Calculated properties

DD-RSH-CAM run on cubic CaF2, substitutional niobium on the calcium site (Nb_Ca) finished: shortest Nb–F separation, defect charge 0 = 2.32 Å, Nb off-site displacement, q = 0 = 0.00 Å, shortest Nb–F separation, defect charge -1 = 2.46 Å, Nb off-site displacement, q = -1 = 0.00 Å